The adsorbed product of the step N-W(NtBu)2(NMe2)* + NH3 → N-W(NtBu)2(NH2)* + HNMe2 (earlier: W(NtBu)2(NMe2)2 binds at N-H and loses NMe2 as HNMe2) on NH2/NH-terminated β-Si3N4(0001) with 6.0 NH2 nm⁻² and 6.0 NH nm⁻² (adsorbed at a surface density of 0.67 × 10¹⁴ per cm²) was studied in r²SCAN on r²SCAN+rVV10 geometries (remark: the product may have lower forms), where its vacuum level with the adsorbate relative to that of the adsorbate-free surface equals 0.09 eV.

Within r²SCAN on r²SCAN+rVV10 geometries, a Cl atom (bonded to Sn, and to Hf of the surface) of intact adsorbed SnCl4 on HfO2 (amorphous, 6.7 surface OH per nm²) (adsorbed at a surface density of 0.84 × 10¹⁴ per cm²) (remark: one small patch, and a learned potential made the glass) is found to have a Bader effective charge of chlorine in the ground state of -0.64 e, a Bader charge of Cl with the core hole (hole charge included) of 0.04 e and a Bader electrons gained by the adsorbate upon core-hole creation (overestimates the charge transfer) of 0.18.

Within r²SCAN+rVV10, a short-circuited RhAl(110)/wurtzite AlN(0001)/RhAl(110) capacitor (8 cation planes thick, CsCl-type RhAl strained to fit the film, abrupt single-domain model, polarized from bottom to top, with one N moved from the film's outermost layer into the electrode at the top interface, one per 83 Å², neutral cell, planes counted from the interface that the polarization points away from) (remark: not checked against measurements; the electrode is strained by up to 6.4%) is found to have a local cation–anion polar displacement normal to the interface at cation plane 1 of 0.57 Å, a local cation–anion polar displacement normal to the interface at cation plane 2 of 0.58 Å, a local cation–anion polar displacement normal to the interface at cation plane 3 of 0.58 Å, a local cation–anion polar displacement normal to the interface at cation plane 4 of 0.58 Å, a local cation–anion polar displacement normal to the interface at cation plane 5 of 0.58 Å and a local cation–anion polar displacement normal to the interface at cation plane 6 of 0.58 Å.

Co(Mg) in rock-salt magnesium oxide (charge -1, spin 1, about Oh symmetry, nucleus: Mg with 6 O at 2.01 to 2.11 Å, 4.22 Å from the atom with the most spin, mean of 6 alike) was studied in hybrid DFT (HSE06) (remark: the isotropic part lacks core polarization), where its principal value of A(²⁵Mg) with the lowest magnitude equals -0.89 MHz, its intermediate-magnitude principal value of the ²⁵Mg hyperfine tensor equals -0.89 MHz and its principal value of A(²⁵Mg) with the greatest magnitude equals -1.24 MHz.